Simulation summary

- B2NAs (P-4m2, #115), -3% [110] uniaxial strain: GFN1-xTB (tight binding) total energy per atom referenced to zero strain 8.958 meV/atom, longitudinal stress in uniaxial tension (+) or compression (−) -9.867 GPa
- rock salt SrS (Fm-3m, #225): GW (G0W0 from LDA) calculated direct band gap 4.550 eV; vs measured: smallest direct gap 4.83 eV (NaCl structure, 2 K, at X)